crystal; space group; case; method; remark; E_surf [J/m²]
GeSiB₅; C2/m, #12; (201)-oriented surface; r2SCAN+rVV10; may be polar; 2.62
Hf2Al3; Fdd2; (120) surface; r2SCAN meta-GGA; -; 1.89